First-principles data

Task: estimate the DFT-r2SCAN result for HfGeTe₄ (Cmc2₁).
Answer: clamped-ion dielectric permittivity ε(∞) 13.30

Task: estimate the DFT-HSE06 result for MgTiN₂ (Pmmn).
Answer: calculated minimum vertical gap between the valence and conduction bands 1.64 eV

Task: estimate the Boltzmann equation in PET-MAD, on a structure that the potential relaxed and DFT didn't result for BaIn₂P₂ (P6₃/mmc) (temperature: 300).
Answer: MLIP-BTE fraction of phonon thermal conductivity arising from intermode tunneling at 300 K 1 %, MLIP-BTE ratio of four-phonon to total scattering for heat-conducting modes at T = 300 K 9 % and mean free path above which phonons carry half of the heat at 300 K (Boltzmann transport, machine-learned potential) 57.1 nm

Q: What does r²SCAN, from the optical spectrum give for SrSn₄ (Cmcm)?
A: The free-carrier plasma frequency ω_p is 5.47 eV.